{"formula": "BaPt2AsSb", "sg": "P2_1/m, monoclinic", "case": "(010) surface plane, 4.6-Å-thick slab", "xc": "GGA-PBEsol", "remark": "doubtful", "N(E) within ~0.2 eV of EF [states/eV per atom]": 0.579}
{"formula": "Hf5MnFe4", "sg": "P4/mmm, tetragonal", "case": "(101) surface plane, 12.2-Å-thick slab", "xc": "GGA-PBEsol", "N(E) within ~0.2 eV of EF [states/eV per atom]": 0.805, "spin polarization near the Fermi level [%]": -22.79, "max. atomic spin moment ms [μB]": 2.581}
{"formula": "HfIrGe", "sg": "Pnma, orthorhombic", "case": "(100) surface plane, 9.7-Å-thick slab", "xc": "HSE", "N(E) within ~0.2 eV of EF [states/eV per atom]": 0.215}
{"formula": "Pt3Cu4Al", "sg": "R3m", "case": "(11-20) surface, 4.1 Å film", "xc": "GGA-PBEsol", "N(E) within ~0.2 eV of EF [states/eV per atom]": 0.946}
{"formula": "FeCoZn", "sg": "I4mm", "xc": "TM", "N(E) within ~0.2 eV of EF [states/eV per atom]": 0.768, "avg. Fermi velocity vF [10⁵ m/s]": 3.191, "spin polarization near the Fermi level [%]": -56.51, "max. atomic spin moment ms [μB]": 2.657}
{"formula": "ZrNbTe4", "sg": "C2/m", "xc": "rev-vdW-DF2", "N(E) within ~0.2 eV of EF [states/eV per atom]": 0.578}
{"formula": "Rh3Ga", "case": "film, in (111) orientation,, thickness ≈ 13 Å, Al substituted for the outermost Ga", "xc": "GGA-PBEsol", "N(E) within ~0.2 eV of EF [states/eV per atom]": 1.276}
{"formula": "NiFe2Se4", "case": "film, in (001) orientation,, thickness ≈ 10 Å, S substituted for the outermost Se", "xc": "r²SCAN", "remark": "doubtful", "N(E) within ~0.2 eV of EF [states/eV per atom]": 0.633, "spin polarization near the Fermi level [%]": -13.34, "max. atomic spin moment ms [μB]": 2.761}